First-principles data

Formula, System, Theory, Remark, Rising-edge energy at 0.25 Mb in the O K-edge absorption spectrum [eV], Intensity-weighted mean energy of the O K-edge absorption (528–548 eV) [eV], O K-edge NEXAFS peak position (1st of 2) [eV], Energy of the 2nd of 2 maxima in the oxygen K-edge X-ray absorption spectrum [eV]
InGaZnO4 (amorphous), "O atom (neighbours Ga at 1.89 Å (which has 4 O), Zn at 1.96 Å (4 O), Zn at 1.99 Å (4 O), Zn at 2.00 Å (4 O)), defect-free, quenched sample 6, 1 eV broadening, energy scale calibrated to ZnO's measured peak", r²SCAN with a full core hole, such values missed their lab check; a learned potential made the glass, 533.12, 538.73, 535.3, 543.8